{"compound": "HfSn3S7Se", "space_group": "P3m1", "system": "neutral S vacancy (site 1 of 7), 36-atom cell, from the pure elements", "method": "PET-MAD-S 1.6+D3(BJ) (machine-learned potential)", "defect formation energy [eV]": 4.06}
{"compound": "orthorhombic ordered Ge0.4Si0.6", "space_group": "Imm2", "system": "neutral germanium vacancy (VGe) (site 4 of 4), Ge-rich environment, 30 atoms per supercell", "method": "MACE-MPA-0 (machine-learned potential)", "defect formation energy [eV]": 2.30}